When an interstitial C atom close to the interface between SiO2 and 4H-SiC(11-20) (2.2 Å into the amorphous SiO2 from interface 1, bonded to 1 O + 1 Si at charge +2, bonded to 1 O + 2 Si at charge -2) is calculated with HSE (remark: one site in one model; shallow levels aren't counted; includes a wider rearrangement of the stack), the stable charge with the Fermi level at the VBM of 4H-SiC is 1 e and the stable charge with the Fermi level at the CBM of 4H-SiC is 0.00 e.